Calculated properties

Task: estimate the DFT-r2SCAN result for TiCaS3 (Pm-3m, no. 221).
Answer: cell volume per atom 21 A^3/atom

Q: What does DFT-HSE06 give for InCu2Ni2Sb (P-6m2, no. 187)?
A: The cell volume per atom is 14 A^3/atom.

Task: estimate the vdW-DF2 result for Ca3GeO5 (P-43m, no. 215) (-1.5% equibiaxial strain in (001)).
Answer: cell volume per atom 15 A^3/atom

Q: What does PET-OMat-S+D3(BJ) (machine-learned potential) give for ZnBiPTe (R-3m, no. 166) (-1% equibiaxial strain in (0001))?
A: The cell volume per atom is 25 A^3/atom.